Computed values

* amorphous B53Al31Si16 oxynitride with 32% N: r²SCAN with HSE06's shift (remark: a learned potential made the glass) calculated Tauc gap 5.19 eV, refractive index at 633 nm 1.683